First-principles data

At the HSE06 level, the (110) surface of SrV3O8 [C2/m] (14.0 Å film) (remark: doubtful: it includes the strain energy of another functional's geometry) shows a surface energy of 0.96 J/m2. At the r2SCAN+SOC level, monoclinic Zr<sub>2</sub>S<sub>3</sub> (010) [C2/m] (5.4 Å film) (remark: doubtful: it includes the strain energy of another functional's geometry) shows a surface energy of 0.68 J/m2. According to PBEsol, the (100) surface of CaNbIr2Al [I-4m2] (8.3 Å film) has a surface energy of 1.74 J/m2. At the MACE-MPA-0 (machine-learned potential) level, tetragonal MgRu<sub>2</sub>Sn<sub>2</sub> (100) [P4/mbm] (7.4 Å film) shows a surface energy of 1.37 J/m2. At the PBEsol level, trigonal Hf<sub>2</sub>CN<sub>4</sub> (11-20) [P-3m1] (7.0 Å film) shows a surface energy of 1.42 J/m2. At the HISS level, the (100) surface of Mg2Cd3Te5 [Imm2] (6.9 Å film) (remark: doubtful: it includes the strain energy of another functional's geometry) shows a surface energy of 0.34 J/m2. At the r²SCAN level, the (010) surface of In2F3 [C2/m] (4.3 Å film) shows a surface energy of 0.31 J/m2. At the r²SCAN level, tetragonal Pd<sub>4</sub>In<sub>3</sub>Al (110) [P4/mmm] (6.6 Å film) shows a surface energy of 1.00 J/m2. At the PET-OMat-S (machine-learned potential) level, tetragonal Sc<sub>3</sub>PdNi<sub>2</sub> (110) [P4/mmm] (4.5 Å film) shows a surface energy of 1.09 J/m2. At the r²SCAN level, monoclinic Ga<sub>2</sub>SeTe<sub>2</sub> (010) [Cc] (14.0 Å film) shows a surface energy of 0.48 J/m2. At the r²SCAN level, the (110) surface of MgCo5Ga4 [P4/mmm] (6.1 Å film) (remark: doubtful) shows a surface energy of 1.47 J/m2. According to BEEF-vdW, rhombohedral Mg<sub>4</sub>Pt<sub>2</sub>PdAu (10-10) [R-3m] (6.5 Å film) (remark: doubtful: it includes the strain energy of another functional's geometry) has a surface energy of 1.22 J/m2.